1. TaMo₂Se₆ (Cm), -0.8% (001) biaxial strain: r2SCAN+D3(BJ) unit-cell edge length a 17.34 angstrom, b lattice parameter 3.338 angstrom, c-axis length 6.684 angstrom, D_calc 7.593 g/cm3, mean nearest-neighbour distance 2.532 angstrom, shortest Se–neighbor distance in the first coordination shell 2.510 angstrom
2. LaMn₂Sn₂N (Cmmm): PBEsol largest atomic spin magnetic moment 2.621 μB
3. C8H10P2 (P21/c): LDA calculated min. direct gap 3.366 eV
4. GeSi7 (Cm), -0.8% biaxial strain in the (010) plane: GFN1-xTB (tight binding) harmonic mean of the directional hole effective masses 0.293 m_e, energy relative to the unstrained structure 1.509 meV atom⁻¹, ⟨σ∥⟩ (tension positive) -1.359 GPa
5. Cr₅Fe (Cmmm): r2SCAN (remark: doubtful) mean nearest-neighbour distance 2.511 angstrom, unit-cell edge length a 4.123 angstrom, b lattice parameter 12.36 angstrom, c-axis length 2.945 angstrom
6. ZrTaVMoS₈ (Pmm2): r2SCAN density of electronic states g(E) within roughly 0.4 eV on either side of the Fermi level 0.393 states/eV per atom, near-EF spin polarization 32.45 %, largest atomic spin magnetic moment 0.991 μB
7. B₄NP₂As (Pmm2): LDA atomic volume 14.0 Å^3/atom
8. Ca₃HfTiO₇ (I4mm): SevenNet-l3i5 (machine-learned potential) formation enthalpy -3.12 eV/atom